[r2SCAN] Pb2Mn3(HPO4)2(PO4)2 (#14): site magnetic moment (max.) = 4.24 μB, magnetization = 0.00 T, ferromagnetic stabilization energy relative to the lowest competing magnetic order = -5 meV per magnetic atom